Simulation summary

According to r²SCAN, K$_{3}$PdC$_{2}$ [No. 162] has a mass density of 2.25 g/cm^3, a decomposition energy ΔE$_{d}$ (compound minus competing phases) of 40 meV per atom, an energy of cohesion of 3.66 eV/atom and a D(E$_{F}$) of 0.08 per eV per atom.
According to r2SCAN+rVV10, LuTaC$_{2}$ [No. 123] has a mass density of 12.96 g/cm^3, an energy of cohesion of 7.76 eV/atom and a D(E$_{F}$) of 0.165 per eV per atom.
At the r2SCAN+rVV10 level, PtCu$_{2}$Au$_{7}$AlO$_{2}$ [No. 160] shows a mass density of 15.62 g/cm^3, an energy of cohesion of 4.59 eV/atom and a D(E$_{F}$) of 0.24 per eV per atom.
According to optB86b-vdW, CaSb$_{3}$O$_{4}$I$_{3}$ [No. 8] has a mass density of 5.86 g/cm^3.
According to r²SCAN, SrIrSb [No. 198] has a mass density of 8.10 g/cm^3, an energy of cohesion of 4.52 eV/atom and a D(E$_{F}$) of 0.205 per eV per atom.
According to r²SCAN, NiSn$_{2}$ [No. 140] has a mass density of 8.73 g/cm^3, a decomposition energy ΔE$_{d}$ (compound minus competing phases) of 114 meV per atom, an energy of cohesion of 3.75 eV/atom and a D(E$_{F}$) of 0.43 per eV per atom.
At the r²SCAN level, BaAgInBi [No. 63] shows a mass density of 7.51 g/cm^3, a decomposition energy ΔE$_{d}$ (compound minus competing phases) of 97 meV per atom, an energy of cohesion of 2.92 eV/atom and a D(E$_{F}$) of 0.55 per eV per atom.
At the r2SCAN+D4 level, AgNO3·H2O [C2] shows a mass density of 3.53 g/cm^3 and a decomposition energy ΔE$_{d}$ (compound minus competing phases) of 25 meV per atom.